Computed values

underdense amorphous InGaZnO4 of density 5.53 g/cm³, Zn atom (neighbours O at 1.99, 2.00, 2.09, 2.11 and 2.11 Å; nearest metal Zn at 3.01 Å; 6.3 Å from the defect) at an O vacancy (charge +1; the missing O was bonded to 3 In and 1 Ga; nearest metals Ga at 2.2 Å, In at 2.3 Å, In at 2.4 Å, In at 2.8 Å and In at 3.0 Å); r2SCAN meta-GGA (remark: a learned potential made the glass; this form is never the stable one in HSE06); atomic s spin population ρs in the PAW sphere 0.002 electrons; p-electron spin moment of the atom within its PAW sphere 0.003 electrons; d spin density integrated over the atom's PAW sphere 0.010 electrons